Calculated properties

Compound  Space group  System  Functional  Average nearest-neighbor outward relaxation at the defect site [Å]  Maximum displacement of a host atom from its unrelaxed position [Å]
AlGa2As2Sb  Pm, #6  neutral gallium monovacancy (VGa) (site 4 of 4), 24 atoms per supercell  DFT-r2SCAN  -0.195  0.364
Zn2Rh3MgO8  R-3m, #166  neutral magnesium antisite on the rhodium site (MgRh), 28 atoms per supercell  DFT-r2SCAN  0.042  0.079